Computed values

A Ga atom (bonded to 5 O at 1.85 to 2.29 Å; bonded to the added O; 1.4 Å into the amorphous InGa3Zn2O8 from the interface) at interstitial O (charge -2; 0.8 Å into the amorphous InGa3Zn2O8 from the interface) in a stack of a-Al2O3-coated a-InGa3Zn2O8 was studied in r2SCAN ΔSCF on HSE06 geometries (remark: atoms' shifts narrowly missed their lab check; one small model of the interface; includes a wider rearrangement of the stack; atoms move off their sites), where its Ga 2p core-level shift with respect to the mean binding energy in the interior of a-InGa3Zn2O8 without the defect equals -0.62 eV.
Within HSE06 ΔSCF, a Ga atom (bonded to 4 O at 1.86 to 2.02 Å and 1 F at 1.97 Å; bonded to the added F; 2.4 Å into the amorphous InGaZnO4 from the interface) at an O vacancy with added H and F (charge +2; 2.9 Å into the amorphous InGaZnO4 from the interface) in a stack of amorphous SiO2 on amorphous InGaZnO4 (remark: atoms' shifts narrowly missed their lab check; one small model of the interface; includes a wider rearrangement of the stack) is found to have a ΔEB(Ga 2p) relative to the same atom in the defect-free system of 0.93 eV.
Within LAK ΔSCF on r2SCAN geometries, the nearest metal to an H on metal at an O vacancy holding one H (charge +1) in amorphous In-Ga oxide (In:Ga = 2:1) (remark: not checked against measurements; a learned potential made the glass; without the cell's charged background, about 0.2 eV higher per unit of positive charge; some sites aren't minima in HSE06; some sites include a lasting rearrangement of the glass) is found to have a mean Ga 2p core-level binding-energy shift over 14 Ga sites (relative to the Ga mean in the defect-free film) of 0.13 eV, a ΔEB(Ga 2p) relative to the Ga average in the defect-free film (minimum of 14 Ga sites) of -0.33 eV, a maximum ΔEB(Ga 2p) over 14 Ga-occupied sites, referenced to the mean for Ga in the defect-free film of 0.48 eV, an average Ga 2p BE shift for the 7 sites with 3 O and 1 H nearest neighbors (vs. the Ga mean in the defect-free film) of 0.22 eV and an average Ga 2p BE shift for the 6 sites with 4 O and 1 H nearest neighbors (vs. the Ga mean in the defect-free film) of 0.10 eV.
The nearest metal to an H on metal at an O vacancy holding two H (charge 0) in amorphous In-Ga-Zn oxide (In:Ga:Zn = 1:2:1) was studied in r2SCAN ΔSCF (remark: not checked against measurements; a learned potential made the glass; some sites include a lasting rearrangement of the glass), where its mean Ga 2p core-level binding-energy shift over 9 Ga sites (relative to the Ga mean in the defect-free film) equals -0.07 eV, its ΔEB(Ga 2p) relative to the Ga average in the defect-free film (minimum of 9 Ga sites) equals -0.39 eV, its maximum ΔEB(Ga 2p) over 9 Ga-occupied sites, referenced to the mean for Ga in the defect-free film equals 0.25 eV, its 1σ scatter in ΔEB(Ga 2p) over 9 sites where the atom is Ga equals 0.22 eV, its average Ga 2p BE shift for the 5 sites with 3 O and 1 H nearest neighbors (vs. the Ga mean in the defect-free film) equals -0.02 eV and its average Ga 2p BE shift for the 4 sites with 4 O and 1 H nearest neighbors (vs. the Ga mean in the defect-free film) equals -0.14 eV.